Compound	Functional	Remark	Adsorption energy relative to the free atom (negative = bound) [eV]
Ta monomer on Cu(111)	PBEsol	the same calculation in r2SCAN+rVV10 missed its lab check on metal adatoms	-4.580